Calculated properties

1. Ba2Ag6In (10-10) surface (P-3m1), 10.9 Å thick film: mBEEF (remark: doubtful: it includes the strain energy of another functional's geometry) γ_surf 0.4 J/m2
2. TiSiSb (100) surface (P4/nmm), 5.4 Å thick film: SOGGA (remark: doubtful: it includes the strain energy of another functional's geometry) γ_surf 1.8 J/m2
3. GdTl9Te6 (I4/m): DFT-HSE06 computed largest energy gap near the Fermi level 0.589 eV, computed energy gap between occupied and unoccupied states 0.589 eV, largest atomic spin magnetic moment 7.081 μB
4. ordered Cs1.5K0.5TeCl4I2 (P-4m2): TASK median energy of optical transitions 5.580 eV
5. BaVAs2O8 (100) surface (C2/m), 4.1 Å thick film: DFT-r2SCAN electron affinity 6.5 eV
6. In2SSe2 (C2/m), atomically thin sheet, 2-layer slab: DFT (LDA) ionization energy 6.3 eV
7. TaMoSe4 (Pmma), atomically thin sheet, 1L: HISS computed bandgap 0.0 eV
8. Li2AgPSe4 (I-42m): DFT-PBEsol aggregate compressional wave velocity VP 3.379 km/s, transverse elastic wave velocity in the polycrystal 1.487 km/s, Debye temperature ΘD from the average sound velocity 176.7 K
9. Ru2Pt2CuAgAl12 (I4mm): MACE-MPA-0 (machine-learned potential) ΔHf -0.4 eV/atom
10. Nb3W4Mo (P4/mmm), neutral Nb vacancy (V_Nb) (site 2 of 2), 32-atom supercell, referenced to the pure elements: DFT-PBEsol formation energy 5.0 eV
11. K2RuBr6 (C2/m): DFT-r2SCAN computed bandgap 0.2 eV
12. ScHf2TaC4 (P2/m): DFT-PBEsol density of electronic states g(E) within roughly 0.4 eV on either side of the Fermi level 0.157 states/eV per atom
13. Ti4MnTe4 (I4/m): MACE-MPA-0 (machine-learned potential) V/N 22 A^3/atom
14. Hf5Te4 (I4/m), (110) surface, 15.0 Å film: r²SCAN+rVV10 work function φ 3.5 eV
15. Cs2UBr6 (Fm-3m): DFT-HSE06 (remark: doubtful) computed largest energy gap near the Fermi level 3.019 eV
16. AlB2-type MgB2, Mg-site As (As_Mg), substituted fraction x = 1/18: DFT-PBEsol density of electronic states g(E) within roughly 0.4 eV on either side of the Fermi level 0.225 states/eV per atom
17. CaMg2AsSb (P3m1), neutral antisite Ca on the Mg sublattice (Ca_Mg) (4-fold site), cell size N_atoms = 45: DFT-r2SCAN average displacement of first-nearest-neighbor atoms away from the defect site 0.128 angstrom, maximum displacement of a host atom from its unrelaxed position 0.142 angstrom
18. Rb2YScS4 (11-20) surface (P-3m1), 3.9 Å thick film: r²SCAN+D3(BJ)-ATM electron affinity 2.1 eV
19. K2YSbSe4 (P2/m), Se-site N (N_Se) (next to 1 Sb and 2 Y), substituted fraction x = 1/16: DFT-HSE06 (remark: doubtful: it includes the strain energy of another functional's geometry) substitution energy E_sub 3.2 eV
20. Ag15InSn4 (P4/mmm): DFT-PBEsol (remark: doubtful) density of electronic states g(E) within roughly 0.4 eV on either side of the Fermi level 0.326 states/eV per atom
21. ordered AgCl0.5Br0.5 (100) surface (Fmm2), 16.8 Å thick film: AM05 (remark: doubtful: it includes the strain energy of another functional's geometry) γ_surf 0.1 J/m2
22. ordered MgSe0.5S2.5 (C2/c): DFT-r2SCAN V/N 21 A^3/atom
23. InSiTe3, atomically thin sheet: DFT-PBEsol computed bandgap 0.9 eV
24. AgAl3AsPTe2 (I212121): DFT-HSE06 computed bandgap 1.4 eV